| compound | functional | remark | result |
|---|---|---|---|
| an amorphous solid of 62.5% Al2O3, 37.5% P2O5 by moles | r2SCAN+rVV10 | a learned potential made the glass | mean Born effective charge of aluminum 2.81 e; mean Born effective charge of oxygen -1.63 e; mean Born effective charge of phosphorus 3.48 e |
| HfAlSiON glass (25.8 at.% Hf, 7.9 at.% Al, 6 at.% Si, 30.2 at.% O and 30.2 at.% N) | r2SCAN+rVV10 | a learned potential made the glass | mean Born effective charge of aluminum 2.92 e; mean Born effective charge of hafnium 4.75 e; mean Born effective charge of nitrogen -2.97 e; mean Born effective charge of oxygen -2.52 e; mean Born effective charge of silicon 3.39 e |
| amorphous Si69La21Al10 oxynitride with 50% N | r2SCAN+rVV10 | a learned potential made the glass | mean Born effective charge of aluminum 2.75 e; mean Born effective charge of lanthanum 4.01 e; mean Born effective charge of nitrogen -2.42 e; mean Born effective charge of oxygen -2.09 e; mean Born effective charge of silicon 3.19 e |
| gallium tin zinc zirconium oxide glass (Sn/(Ga+Sn+Zn+Zr) = 0.3, Zn/(Ga+Sn+Zn+Zr) = 0.21, Zr/(Ga+Sn+Zn+Zr) = 0.17) | r2SCAN+rVV10 | a learned potential made the glass | mean Born effective charge of gallium 3.05 e; mean Born effective charge of oxygen -2.15 e; mean Born effective charge of tin 4.07 e; mean Born effective charge of zinc 2.18 e; mean Born effective charge of zirconium 4.90 e |
| titanium tantalum scandium zirconium oxide glass (Ta/(Ti+Ta+Sc+Zr) = 0.23, Sc/(Ti+Ta+Sc+Zr) = 0.1, Zr/(Ti+Ta+Sc+Zr) = 0.05) | r2SCAN+rVV10 | a learned potential made the glass | mean Born effective charge of oxygen -2.58 e; mean Born effective charge of scandium 4.07 e; mean Born effective charge of tantalum 6.32 e; mean Born effective charge of titanium 5.14 e; mean Born effective charge of zirconium 5.61 e |
| SiMgON glass (31.9 at.% Si, 11.8 at.% Mg, 17.4 at.% O and 38.8 at.% N) | r2SCAN+rVV10 | a learned potential made the glass | mean Born effective charge of magnesium 2.08 e; mean Born effective charge of nitrogen -2.32 e; mean Born effective charge of oxygen -2.01 e; mean Born effective charge of silicon 3.15 e |
| lanthanum zirconium oxide glass (Zr/(La+Zr) = 0.29) | r2SCAN+rVV10 | a learned potential made the glass | mean Born effective charge of lanthanum 4.13 e; mean Born effective charge of oxygen -2.63 e; mean Born effective charge of zirconium 4.81 e |
| silicon yttrium aluminum oxide glass (Y/(Si+Y+Al) = 0.37, Al/(Si+Y+Al) = 0.11) | r2SCAN+rVV10 | a learned potential made the glass | mean Born effective charge of aluminum 2.74 e; mean Born effective charge of oxygen -1.88 e; mean Born effective charge of silicon 3.19 e; mean Born effective charge of yttrium 3.65 e |
| S-Te-Ge glass (35 at.% Te and 21 at.% Ge, balance S) | r2SCAN+rVV10 | a learned potential made the glass; the alloy has partly unmixed | mean Born effective charge of germanium 2.75 e; mean Born effective charge of sulfur -1.50 e; mean Born effective charge of tellurium 0.22 e |
| amorphous Hf68Al17Si15 oxynitride with 50% N | r2SCAN+rVV10 | a learned potential made the glass | mean Born effective charge of aluminum 2.87 e; mean Born effective charge of hafnium 4.71 e; mean Born effective charge of nitrogen -3.01 e; mean Born effective charge of oxygen -2.50 e; mean Born effective charge of silicon 3.41 e |
| amorphous Ge37Sb5Se58 | r2SCAN+rVV10 | a learned potential made the glass | mean Born effective charge of germanium 2.22 e; mean Born effective charge of antimony 2.67 e; mean Born effective charge of selenium -1.65 e |
| amorphous B42C41Si10H7 at 2.721 g/cm³ | r2SCAN+rVV10 | a learned potential made the glass; the glass is under strong stress | mean Born effective charge of boron 1.49 e; mean Born effective charge of carbon -2.23 e; mean Born effective charge of hydrogen -0.07 e; mean Born effective charge of silicon 2.93 e |